| Formula | Case | Method | Remark | Result |
|---|---|---|---|---|
| amorphous-phase GeS2 | reaction S-S + NH3 → S-NH2 + H-S of one molecule with one S-S bond, representative 2.06 Å S–S bond, attacked S with 1 S + 1 Ge neighbours, leaving S with 1 S + 1 Ge at 94° to the bond | PBE0-D3(BJ) on r²SCAN+rVV10 geometries | barely checked against measurements; a learned potential made the glass; probably about 0.2 eV too low, to judge by coupled cluster on molecules; the highest of 2 saddles; includes a lasting rearrangement of the glass | energy of the transition state with respect to the separated reactants (free molecule and glass) 1.83 eV |
| porous methylated silica glass (SiCOH) containing two CH3 groups per three Si (modeled by Si27C18O45H54) | reaction Si-O + CH3OH → Si-OCH3 + H-O of one molecule with one Si-O bond, one site selected for low final-state energy, d(Si–O) = 1.63 Å, ∠Si–O–Si = 138°, attacked Si with 3 O and 1 C neighbors, leaving O with 2 Si | r²SCAN on r²SCAN+rVV10 geometries | barely checked against measurements; the glass is a bond-switching model; probably about 0.2 eV too low, to judge by coupled cluster on molecules; the highest of 2 saddles; a higher saddle may lie on the way | energy of the transition state with respect to the separated reactants (free molecule and glass) 1.33 eV; transition-state energy above the molecule's lowest state beside the bond 1.56 eV |